DFT results

[TM] NbO4Ti, (110) film, ~7 Å thick ({100} of the parent tetragonal lattice): workfunction = 4.34 eV